DFT results

the reaction Al(N(CH3)2)2* → Al(N(CH3)2)* + N(CH3)2* on Al-terminated θ-CuAl2(001) precovered with 13.7 O per nm² (lateral cell area: 1.46 nm²) was studied in RPBE//rev-vdW-DF2 (remark: the surface itself rearranges; the layer rearranges into a lower form than its reference; the layer has a lower arrangement that the search missed; the saddle has no imaginary mode on a rigid slab; may include a further rebuilding of the surface), where its E_TS − E(separately adsorbed products) equals 0.75 eV.
SiH4(a) → SiH3(a) + H(a) on the Mo(110) surface with a preadsorbed chlorine density of 5.3 atoms/nm² (lateral cell area: 1.12 nm²) was studied in RPBE//rev-vdW-DF2 (remark: the layer rearranges into a higher form than its reference, and a lower one may exist), where its E_TS − E(separately adsorbed products) equals 0.57 eV and its transition-state energy relative to the gas-phase reactant equals -0.79 eV.
Within r2SCAN+rVV10//rev-vdW-DF2, C2H4(a) → CH2CH(a) + H(a) on the Ir(111) surface with a preadsorbed carbon density of 3.9 atoms/nm² (lateral cell area: 1.03 nm²) (remark: the same calculation in rev-vdW-DF2 missed its lab check on clean surfaces' barriers; the layer rearranges into a lower form than its reference; the search may have missed a lower arrangement of the layer) is found to have an E_TS − E(separately adsorbed products) of 0.38 eV.
Within optB88-vdW//rev-vdW-DF2, bond cleavage in SiH2Cl2* giving SiHCl2* + H* on Si-terminated C54-TiSi2(111) after preadsorption of 10.3 Cl atoms nm⁻² (lateral cell area: 1.36 nm²) (remark: the same calculation in rev-vdW-DF2 missed its lab check on clean surfaces' barriers; the surface itself rearranges; the layer rearranges into a higher form than its reference, and a lower one may exist; an adsorbed state may be short-lived; the layer rearranges into a lower form than its reference; the layer has a lower arrangement that the search missed; counts from the reactant's rearranged layer; the top may be too high, as its layer is in a higher form than the reactant's; may include a further rebuilding of the surface) is found to have an E_TS − E(separately adsorbed products) of 1.69 eV.
SiH4* → SiH3* + H* on acac-precovered Ru(0001) (1.9 acac/nm²) (1.59 nm² cell, acac: acetylacetonate) was studied in RPBE//rev-vdW-DF2 (remark: a bond is so stretched that an adsorbate may be little more than its pieces), where its E_TS − E(separately adsorbed products) equals 0.33 eV.
the reaction MoO2Br2* + Si* → MoO2Br* + SiBr* on Si-terminated tetragonal MoSi2(112) precovered with 12.1 O per nm² (lateral cell area: 1.24 nm²) was studied in optB88-vdW//rev-vdW-DF2 (remark: the same calculation in rev-vdW-DF2 missed its lab check on clean surfaces' barriers; the surface itself rearranges; the layer has a lower arrangement that the search missed; the barrier may be too high, as the path starts above the reactants' lowest state; the saddle has no imaginary mode on a rigid slab; the layer rearranges into a higher form than its reference, and a lower one may exist; may include a further rebuilding of the surface), where its E_TS − E(separately adsorbed products) equals 3.28 eV.
the reaction BH3* + Cl* → BH2* + HCl* on Rh(111) precovered with 4.0 Cl per nm² (1.01 nm² cell) was studied in RPBE//rev-vdW-DF2 (remark: an adsorbed state may be short-lived; only an estimate, as no saddle converged; the top lies below the separated reactants or products), where its E_TS − E(separately adsorbed products) equals -0.05 eV.
AlH(CH3)2(ad) → Al(CH3)2(ad) + H(ad) on Al/Ni-terminated NiAl(110) precovered with 12.8 × 10¹⁴ Al atoms/cm² (lateral cell area: 0.94 nm²) was studied in r2SCAN+rVV10//rev-vdW-DF2 (remark: the same calculation in rev-vdW-DF2 missed its lab check on clean surfaces' barriers; an adsorbed state may be short-lived; the surface itself rearranges), where its E_TS − E(separately adsorbed products) equals 0.04 eV.
Within rev-vdW-DF2, the formation of Co(NO)* and CO* from Co(CO)(NO)* on the Co/Si-terminated (100) facet of CoSi already carrying 15.4 Si adatoms per nm² (lateral cell area: 1.17 nm²) (remark: this method missed its lab check on clean surfaces' barriers; the surface itself rearranges) is found to have an E_TS − E(separately adsorbed products) of 1.20 eV.
the reaction Sc(cyclo[C(CH2)CHCHCHCH])* → Sc* + cyclo[C(CH2)CHCHCHCH]* on Al/Sc-terminated Al3Sc(111) precovered with 12.1 N per nm² (1.16 nm² cell) was studied in rev-vdW-DF2 (remark: this method missed its lab check on clean surfaces' barriers; the surface itself rearranges; the layer rearranges into a higher form than its reference, and a lower one may exist; the layer rearranges into a lower form than its reference; the layer has a lower arrangement that the search missed; counts from the reactant's rearranged layer; the top may be too high, as its layer is in a higher form than the reactant's; may include a further rebuilding of the surface), where its E_TS − E(separately adsorbed products) equals 2.78 eV.
the reaction Si3H8* → SiH3SiHSiH3* + H* on Si-terminated CoSi2(111) precovered with 6.3 CH2CHCH2 per nm² (1.12 nm² cell) was studied in r2SCAN+rVV10//rev-vdW-DF2 (remark: the same calculation in rev-vdW-DF2 missed its lab check on clean surfaces' barriers; the surface itself rearranges; an adsorbed state may be short-lived; the search may have missed a lower arrangement of the layer; the barrier may be too low, as DFT didn't follow the whole path), where its E_TS − E(separately adsorbed products) equals 1.33 eV.